Task: estimate the rev-vdW-DF2//r2SCAN+rVV10 result for the reaction Hf* + F* + Ga(NMe2)3(g) → Hf(NMe2)* + GaF(NMe2)2(g) at a top Hf atom (originally bonded to 6 F) on (-111) surface of HfF4 (1.78 nm² supercell) (remark: not checked against measurements).
Answer: ligand uptake energy (negative = exothermic) 0.04 eV